First-principles data

With r2SCAN ΔSCF on r2SCAN+rVV10 geometries, we obtain for a C atom (in C5HF6O2; bonded to 3 F and C; C-F 1.33 to 1.35 Å, C-C 1.52 Å) of reacted hexafluoroacetylacetone (enol) (split into C5HF6O2 (on Si) and H (on O)) on dehydrated amorphous SiO2 with strained, exposed Si sites and 1.4 free OH/nm² (surface coverage 0.69 nm⁻²) (remark: not checked against measurements; one small patch, and a learned potential made the glass; the surface is metastable, as it has a lower form; other products may be lower) a C 1s CLS (reference: C in gas-phase Hhfac, bonded to 3 F and C, heavy-neighbour distances 1.32, 1.34, 1.35, 1.54 Å) of -0.30 eV, an initial-state part of the C 1s shift (relative to C bonded to 3 F and C in gaseous Hhfac, 1.32, 1.34, 1.35 and 1.54 Å from its heavy neighbours) of 0.40 eV and a final-state (screening) part of the C 1s shift (relative to C bonded to 3 F and C in gaseous Hhfac, 1.32, 1.34, 1.35 and 1.54 Å from its heavy neighbours) of -0.70 eV.

With PBEsol ΔSCF on r2SCAN+rVV10 geometries, we obtain for a C atom (bonded to 3 H and O) of intact adsorbed SiMe3(OMe) on hydroxylated monoclinic HfO2(-111), with 2.3 terminal OH and 2.3 bridging OH per nm² (coverage 0.76 per nm²) (remark: not checked against measurements; at best metastable, as a reacted form is lower) a core-level C 1s binding-energy shift (relative to C bonded to 3 H and O in gaseous SiMe3(OMe)) of -0.36 eV.

Calculations on a C atom (bonded to 2 H and 2 C; one of 2 alike) of intact adsorbed trimethyl(pyrrolidino)silane on bare Ru(0001) (coverage 0.99 per nm²) with PBEsol ΔSCF on r2SCAN+rVV10 geometries (remark: not checked against measurements; the hole is probably overscreened in this small cell) yield a core-level C 1s binding-energy shift (relative to C bonded to 2 H and 2 C in gaseous SiMe3(NC4H8), after adding the adsorbate-free surface's work function) of -0.04 eV.